HfNbNiGe2 in C2/m, W substituting for Hf, 1 in 6 | HSE06 | substitution energy 2.60 eV
chalcopyrite CuBS₂, Re-for-Cu substitution, on 1 of 8 sublattice sites | LDA (remark: doubtful: it includes the strain energy of another functional's geometry) | substitution energy 3.98 eV
W₂B in I4/mcm, Ir-for-W substitution, on 1 of 16 sublattice sites | MACE-MPA-0 (machine-learned potential) | substitution energy 0.18 eV
ZnTa₄C₂P in P6̄m2, Ge-for-C substitution, on 1 of 8 sublattice sites | PBEsol | substitution energy 4.06 eV
Al₃Zr₅N in P6₃/mcm, S-for-N substitution, on 1 of 4 sublattice sites | MACE-MPA-0 (machine-learned potential) | substitution energy 0.49 eV
PdRh₃Y₄ in P4/mmm, Ir-for-Rh substitution (site 3 of 3), on 1 of 12 sublattice sites | r2SCAN | substitution energy -0.13 eV
YbBO₃ in R3̄c, Si-for-B substitution, on 1 of 8 sublattice sites | r2SCAN | substitution energy 2.10 eV
Hf2ZrNb2S10 in P3m1, Bi substituting for Nb (site 1 of 2), 1 in 6 | HSE06+D3(BJ) (remark: doubtful: it includes the strain energy of another functional's geometry) | substitution energy 2.75 eV
Zn₄Mg₂S₃Se₃ in Pm, Cl-for-Se substitution (site 3 of 3), on 1 of 6 sublattice sites | r2SCAN | substitution energy 1.41 eV
Al₆ZrSc₂ in P6/mmm, Ta-for-Zr substitution, on 1 of 6 sublattice sites | LDA (remark: doubtful: it includes the strain energy of another functional's geometry) | substitution energy 1.40 eV
ZnAgBa₄ in P4/mmm, Mg-for-Zn substitution, on 1 of 4 sublattice sites | r2SCAN | substitution energy 0.48 eV
B2 IrAl in Pm-3m, Li substituting for Al, 1 in 16 | HSE06 (remark: doubtful: it includes the strain energy of another functional's geometry) | substitution energy -0.07 eV
CaO, As-for-O substitution, on 1 of 16 sublattice sites | r2SCAN | substitution energy 8.23 eV
Cu₁₁NiPt₄ in Fmmm, Au-for-Cu substitution (site 5 of 5), on 1 of 22 sublattice sites | r2SCAN | substitution energy 0.31 eV
Nb2Mo2C3 in C2/m, Hf substituting for Nb, 1 in 8 | r2SCAN+SOC (remark: doubtful: it includes the strain energy of another functional's geometry) | substitution energy -0.95 eV
Ba2Al4Si3Ge in C222, As substituting for Si (5-fold site), 1 in 9 | HSE06 | substitution energy -0.32 eV
ZrHfAs₂S₂ in C2, P-for-As substitution, on 1 of 10 sublattice sites | BEEF-vdW (remark: doubtful: it includes the strain energy of another functional's geometry) | substitution energy -0.24 eV
Hg₄SSe₂Te in Pmm2, I-for-Se substitution, on 1 of 8 sublattice sites | r2SCAN | substitution energy 0.06 eV
Al₆Fe in Cmcm, Mn-for-Fe substitution, on 1 of 4 sublattice sites | r2SCAN+rVV10 | substitution energy -0.04 eV
Zn2In2S5 in R3m, Cd substituting for Zn (site 1 of 2), 1 in 8 | r2SCAN+D3(BJ) | substitution energy 0.38 eV
delafossite CuLaO₂, W-for-La substitution, on 1 of 8 sublattice sites | r2SCAN+D3(BJ) (remark: doubtful: it includes the strain energy of another functional's geometry) | substitution energy 7.40 eV
ZrTe₃ in P2₁/m, Br-for-Te substitution (site 3 of 3), on 1 of 24 sublattice sites | rVV10 | substitution energy -1.10 eV
MnLa₄OS₆ in P6₃mc, F-for-O substitution, on 1 of 4 sublattice sites | PBEsol (remark: not the ground state) | substitution energy 0.32 eV
Hf₅Ge₃ in P6₃/mcm, Ru-for-Hf substitution (15-fold site), on 1 of 20 sublattice sites | r2SCAN | substitution energy 1.76 eV
La2Cu4Ga3Sn in C222, Si substituting for Ga (5-fold site), 1 in 9 | r2SCAN (remark: doubtful: it includes the strain energy of another functional's geometry) | substitution energy -0.48 eV
V2O3 in Ia-3, Mn substituting for V (site 1 of 2), 1 in 16 | PBEsol | substitution energy 1.51 eV
RhKTe₂ in R3̄m, Pt-for-Rh substitution, on 1 of 7 sublattice sites | r2SCAN | substitution energy 0.74 eV
HfSn3S7Se in Cm, As substituting for S (site 5 of 7), 1 in 14 | BEEF-vdW (remark: doubtful: it includes the strain energy of another functional's geometry) | substitution energy 1.94 eV
wurtzite-derived ZnSiN₂, Cu-for-Zn substitution, on 1 of 8 sublattice sites | vdW-DF-C09 (remark: doubtful: it includes the strain energy of another functional's geometry) | substitution energy 2.42 eV
UPTe in I4/mmm, As substituting for P, 1 in 10 | MACE-MPA-0 (machine-learned potential) | substitution energy 0.27 eV
2H-WS2 in P63/mmc, Ge substituting for S, 1 in 16 | r2SCAN+D3(BJ) | substitution energy 3.98 eV
Ga₄AuIr₃Sr₂ in C222, Ge-for-Ga substitution (site 1 of 3), on 1 of 12 sublattice sites | r2SCAN | substitution energy 0.06 eV